DFT results

| formula | space group | case | method | remark | result | experiment |
|---|---|---|---|---|---|---|
| Al4CdP4Se | R3m, rhombohedral | - | PET-OMat-S (machine-learned potential) | without LO-TO splitting | highest Γ-point phonon frequency 444 cm⁻¹ | - |
| Cu2YMg | P6_3/mmc, hexagonal | under 20 GPa pressure | HSE06 | - | calculated band gap 0.00 eV | - |
| Ga6InP3As4 | R3m, rhombohedral | biaxially strained by +1% in the (0001) plane | HSE06 | - | calculated band gap 1.44 eV | - |
| ordered Pb2Cu2Te0.5S0.5Se2 | P-1, triclinic | - | PBEsol0 | - | calculated band gap 1.00 eV | - |
| TiHfN2 | R-3m | - | PBEsol | - | ρ 10.18 g/cc; average distance from each atom to its closest neighbor 2.169 Å; lattice parameter a 3.095 Å; lattice constant c 15.01 Å; average distance from the Ti site to its 6 nearest neighbors 2.156 Å | - |
| Ge2SnTe4 | C2/m, monoclinic | - | MS-B86bl | - | calculated band gap 0.00 eV | - |
| K2CaSe2 | P-3m1, trigonal | biaxially strained by -0.8% in the (10-10) plane | HSE06 | - | calculated band gap 2.95 eV | - |
| NiAs-type TiTe | - | under 4.5 GPa pressure | r2SCAN | - | lattice parameter a 3.627 Å; lattice constant c 7.149 Å; ρ 7.156 g/cc; average distance from each atom to its closest neighbor 2.753 Å; distance from titanium to the closest atom in its first coordination shell 2.753 Å; distance from Ti to its farthest first-shell neighbor 2.753 Å | TiTe (hP4, P63/mmc) at ambient pressure: a = 3.84 Å |